| compound | space group | theory | result |
|---|---|---|---|
| Tl2InUS4 | P2/m | r2SCAN+rVV10 | N(EF) 0.24 per eV per atom |
| tetragonal Ce2NiGa12 | P4/nbm, tetragonal | r2SCAN | ⟨V_Bader⟩(Ce) 21.8 Å³; ⟨V_Bader⟩(Ni) 14.5 Å³; ⟨V_Bader⟩(Ga) 18.4 Å³ |
| orthorhombic FeOTe | Pmma, orthorhombic | r2SCAN+rVV10 | N(EF) 0.57 per eV per atom |
| orthorhombic TaGa | Cmcm, orthorhombic | r2SCAN | 5d-projected electron count per Ta site in the occupied bands 4.1; occupied Ta 5d band centre relative to EF -2.54 eV; 4s-projected electron count per Ga site in the occupied bands 1.0; occupied Ga 4s band centre relative to EF -8.02 eV; 4p-projected electron count per Ga site in the occupied bands 2.4; occupied Ga 4p band centre relative to EF -4.03 eV |